{"compound": "TiAlN2", "space_group": "R-3m", "system": "(11-20) surface, 4.3 Å film", "method": "DFT-PBEsol", "electronic density of states near the Fermi level (within about 0.2 eV) [states/eV per atom]": 0.610}
{"compound": "Pt3Cu", "space_group": "R-3m, rhombohedral", "method": "N12", "electronic density of states near the Fermi level (within about 0.2 eV) [states/eV per atom]": 1.213, "Fermi velocity averaged over the Fermi surface [10⁵ m/s]": 3.905}